DFT results

zinc-blende Ge0.5Si0.5, Na_Ge center; r2SCAN with HSE06 band edges (remark: a further charge may be stable); maximum stable charge state: 0.00 e; minimum stable charge state: -2 e
2H-tungsten diselenide, C_W center; r2SCAN+rVV10 with HSE06 band edges (remark: a charge may not be stable); maximum stable charge state: 1 e
HfO2 in P42/nmc, interstitial Ti; DD-RSH-CAM (remark: a lower state may be missing; a further charge may be stable; this method missed its lab check); maximum stable charge state: 4 e; minimum stable charge state: 0.00 e
β-gallium oxide, Mn_i center; r2SCAN with HSE06 band edges (remark: a lower state may be missing; a further charge may be stable); maximum stable charge state: 4 e; minimum stable charge state: 0.00 e
InAl7N8 in Cm, Bi on In's site, an ordered alloy; r2SCAN with HSE06 band edges; maximum stable charge state: 2 e; minimum stable charge state: 0.00 e
diamond cubic silicon, La_Si center; DD-RSH-CAM (remark: this method missed its lab check); maximum stable charge state: 1 e; minimum stable charge state: -1 e
cubic indium arsenide in F-43m, no. 216, O_As center; HSE06 (remark: this method missed its lab check); maximum stable charge state: 1 e; minimum stable charge state: 0.00 e
C-type dysprosium oxide, C_O center; r2SCAN with HSE06 band edges (remark: a further charge may be stable); maximum stable charge state: 4 e; minimum stable charge state: -2 e
diamond-cubic germanium in Fd-3m, no. 227, Mn_i center; r2SCAN with HSE06 band edges (remark: a lower state may be missing; a charge may not be stable; this method missed its lab check); maximum stable charge state: 2 e
B-Ta2O5 in C2/c, interstitial Pt; HSE06 (remark: a lower state may be missing; a further charge may be stable; a charge may not be stable; the carriers may be the host's own; this method missed its lab check); maximum stable charge state: 6 e
alpha-tin monoxide in P4/nmm, no. 129, Mg_i center; r2SCAN+rVV10 with HSE06 band edges (remark: a lower state may be missing; a charge may not be stable; a further charge may be stable; this method missed its lab check); maximum stable charge state: 2 e
wurtzite cadmium selenide in P63mc, no. 186, Ag_Cd center; HSE06 (remark: a further charge may be stable); maximum stable charge state: 0.00 e; minimum stable charge state: -1 e
ordered Hf0.5Zr0.5O2 in Cmmm, no. 65, In_Zr center; HSE06 (remark: a lower state may be missing; the carriers may be the host's own; a charge may not be stable; a further charge may be stable; not checked against measurements); maximum stable charge state: 1 e
zinc-blende aluminum antimonide, N_i center; HSE06 (remark: a lower state may be missing; a charge may not be stable; this method missed its lab check); maximum stable charge state: 1 e
trigonal yttrium oxyfluoride, Ru_Y center; HSE06 (remark: a further charge may be stable); maximum stable charge state: 3 e; minimum stable charge state: -3 e
cubic boron arsenide, Na_i center; r2SCAN with HSE06 band edges (remark: a lower state may be missing); maximum stable charge state: 1 e; minimum stable charge state: 0.00 e
4H-silicon carbide, Ru_C center, on the 2a site with 4 Si neighbours at a mean 1.89 Å; DD-RSH-CAM; maximum stable charge state: 2 e
YAG (Y3Al5O12) in Ia-3d, interstitial B; HSE06 (remark: a lower state may be missing; a further charge may be stable; this method missed its lab check); maximum stable charge state: 3 e; minimum stable charge state: -1 e
A-type lanthanum oxide, Zn_i center; r2SCAN with HSE06 band edges (remark: a lower state may be missing; a further charge may be stable); maximum stable charge state: 2 e
zinc-blende GaP in F-43m, interstitial Ni; DD-RSH-CAM (remark: a lower state may be missing; this method missed its lab check); maximum stable charge state: 2 e; minimum stable charge state: 0.00 e
rutile germanium dioxide in P42/mnm, no. 136, As_i center; DD-RSH-CAM (remark: a lower state may be missing; the guest may have taken a host atom's site; this method missed its lab check); maximum stable charge state: 5 e
zincite (zinc oxide), Hf_Zn center; DD-RSH-CAM (remark: a further charge may be stable); maximum stable charge state: 2 e; minimum stable charge state: 0.00 e
ferroelectric lithium tantalate, Zr_Ta center; DD-RSH-CAM (remark: a further charge may be stable; this method missed its lab check); maximum stable charge state: 3 e; minimum stable charge state: -1 e
hexagonal boron nitride, Zr_B center; HSE06 (remark: this method missed its lab check); maximum stable charge state: 1 e; minimum stable charge state: -1 e